PBEsol on HSE06 geometries predicts that the Zn(In)-Si(In) complex in cubic In₂O₃ (charge +1, spin 1/2, on the In site with 6 O at a mean 2.19 Å and the In site with 6 O at a mean 2.19 Å, about C1 symmetry, nucleus: Zn with 5 O at 2.03 to 2.21 Å, part of the defect, 4.54 Å from the atom with the most spin) (remark: a lower, rearranged state exists) has a ⁶⁷Zn quadrupolar coupling constant CQ of -15.4 MHz and a N↑ − N↓ in the atom's Voronoi cell of 0.000 electrons.
r2SCAN on HSE06 geometries predicts that the Liᵢ-Zn(Ga) complex in monoclinic Ga₂O₃ (charge +1, spin 1/2, on the Ga site with 4 O at a mean 1.84 Å, about C1 symmetry, nucleus: Zn with 4 O at 1.85 to 2.02 Å and 1 Li at 2.27 Å, part of the defect, 1.92 Å from the atom with the most spin) has a ⁶⁷Zn quadrupolar coupling constant CQ of -25.7 MHz and a N↑ − N↓ in the atom's Voronoi cell of 0.008 electrons.
r2SCAN on HSE06 geometries predicts that the Zn(Si)-Se(Si) complex in Si (charge +1, spin 1/2, about Cs symmetry, nucleus: Zn with 3 Si at 2.33 to 2.40 Å and 1 Se at 2.62 Å, part of the defect, 2.4 Å from the atom with the most spin) (remark: probably depends on the cell's size; the sign means little, as η is near 1) has a ⁶⁷Zn quadrupolar coupling constant CQ of -35.9 MHz.
HSE06 predicts that the V(O)-Ag(Zn) complex in ZnO (charge +2, spin 1/2, about Cs symmetry, nucleus: Zn with 4 O at 1.96 to 2.01 Å, 3.28 Å from the atom with the most spin, mean of 2 alike) has a ⁶⁷Zn quadrupolar coupling constant CQ of 7.11 MHz, an asymmetry of the EFG tensor of 0.48, a N↑ − N↓ in the atom's Voronoi cell of 0.001 electrons, an atomic s spin population ρs (PAW sphere) of -0.001 electrons, an atomic p spin population ρp (PAW sphere) of -0.001 electrons and an atomic d spin population ρd (PAW sphere) of 0.004 electrons.
PBEsol on HSE06 geometries predicts that the Zn(Al)-Be(Al) complex in AlN (charge -1, spin 1/2, about Cs symmetry, nucleus: Zn with 4 N at 1.96 to 2.24 Å, part of the defect, 2.24 Å from the atom with the most spin) has a ⁶⁷Zn quadrupolar coupling constant CQ of 46.2 MHz and a N↑ − N↓ in the atom's Voronoi cell of 0.061 electrons.